Simulation summary

* gas-phase CF2⁺ production via e⁻ + C3F3 → CF2⁺ + C2F + 2e⁻, parent molecule: trifluoropropargyl radical: B2GP-PLYP-D3(BJ)//ωB97X-D3(BJ) (remark: not checked against measurements) reaction threshold energy from thermochemistry at 0 K 15.35 eV
* amorphous InGaZnO4, O atom (of a hydroxyl; neighbours Ga at 1.92 Å (which has 4 O), In at 2.21 Å (6 O), Zn at 2.29 Å (5 O); H at 0.982 Å; 0.98 Å from the defect) at interstitial H (charge +1; as a hydroxyl; nearest metals Zn at 2.2 Å, Ga at 2.3 Å, In at 2.4 Å, In at 2.6 Å and Zn at 2.7 Å): LAK on r2SCAN geometries (remark: such values missed their lab check; a learned potential made the glass) C_Q (e²qQ/h) of ¹⁷O -5.34 MHz, η (EFG) 0.60
* 3-layer stack of GaSe in AbbA CaaC AbbA stacking, stacking notation starts at the bottom, capitals mark anions: r2SCAN+rVV10 interlayer spacing between layers 1 and 2 from the bottom (nearest atomic planes) 3.307 Å, interlayer spacing between layers 2 and 3 from the bottom (nearest atomic planes) 3.307 Å
* amorphous indium-zinc oxide (1:5 In:Zn), O atom (bonded to 4 Zn; 3.53 Å from the defect) at interstitial H (charge -1; as a hydroxyl; nearest metals Zn at 2.4 Å, Zn at 2.5 Å, In at 2.6 Å, Zn at 2.7 Å and In at 2.9 Å): r²SCAN (remark: such values missed their lab check; a learned potential made the glass; it may ionize in a larger cell; metals trap two of the electrons, and in HSE06 such forms are almost never as stable as charge +1) C_Q (e²qQ/h) of ¹⁷O -0.93 MHz, η (EFG) 0.58
* amorphous Si3N4 with 4.3 NH2 and 4.3 NH per nm², reaction [C2H3O2]* + MoF6 → F* + [C2H3O2]MoF5 at a full inhibitor layer of acetic acid (bound by AcOH + NH2* → C2H3O2* + NH3; 4.3 per nm²), less one molecule per cell,, 1.16 nm² cell, gas at 10 Pa: transition-state theory on optB88-vdW//r2SCAN+rVV10 (remark: not checked against measurements; a higher saddle may lie on the way; an unconfirmed saddle; its edge-sharing tetrahedra may be unusually reactive; one patch of a glass that a learned potential made; the by-product is still bonded; the slab has a lower form; with estimated vibrations) common logarithm of the net per-site reaction rate in s⁻¹ at 250 °C, competition from other reactions ignored -5.7, common logarithm of the net per-site reaction rate in s⁻¹ at 400 °C, competition from other reactions ignored -4.4, common logarithm of the net per-site reaction rate in s⁻¹ at 550 °C, competition from other reactions ignored -3.6
* clean (0001) surface of ruthenium, Si atom (bonded to 2 N and 2 C) of intact adsorbed SiMe2(NMe2)2, 0.99 nm⁻² coverage: RPBE ΔSCF on r2SCAN+rVV10 geometries (remark: its lab check passed, but had no case like this; the hole is probably overscreened in this small cell) binding energy of the Si 2p3/2 photoemission line (zero at the Fermi level, calibrated using one measured line) 101.87 eV
* the gas-phase dissociative electron attachment e⁻ + CoH(CO)3 → CoH(CO)2⁻ + CO: r2SCAN-D4//ωB97X-D3(BJ) (remark: not checked against measurements; the double hybrid and the other functionals disagree) reaction threshold energy from thermochemistry at 0 K 0.19 eV
* the aqueous conversion of [Ti(C6H5O3)(OH)3(H2O)] (distorted octahedral, singlet, ligand bound by 1 carbonyl O and 1 phenolic O) to [Ti(C6H5O3)(OH)3] (trigonal bipyramidal, singlet, ligand bound by 1 carbonyl O and 1 phenolic O), balanced by liquid water; ligand, in any protonation state: maltolate: LC-ωPBE-D3(BJ)/SMD//B3LYP-D4 with no outer waters (remark: not checked against measurements) standard free energy change ΔG° at 25 °C -5.7 kJ/mol